Simulation summary

Q: What does r²SCAN on r²SCAN+rVV10 geometries give for a surface O atom (bonded to Si, and to Al of the adsorbate; 0.3 Å below the adsorbate-free surface's top heavy atom) beside the adsorbed product of the step O-AlMe(OiPr)* + H2O → O-Al(OH)(OiPr)* + CH4 (earlier: AlMe2(OiPr) monomer binds at O-H and loses Me as CH4) on OH-terminated α-cristobalite SiO2(101) bearing 4.9 single Si–OH groups per square nanometer (coverage 0.61 per nm²) (remark: the product may have lower forms)?
A: The O Bader charge (ground state) is -1.62 e and the q_Bader(O) with the core hole (hole charge included) is -0.88 e.

Task: estimate the DFT-r2SCAN result for the Zr_Al–H_i pair in sapphire (aluminum oxide) (charge 0, atom: O with 3 Al at 1.85 to 1.95 Å and 1 Zr at 2.02 Å, 2.0 Å from the defect).
Answer: net Bader charge on O in the ground state -1.56 e and O Bader charge variation ΔQ with respect to the perfect lattice 0.11 e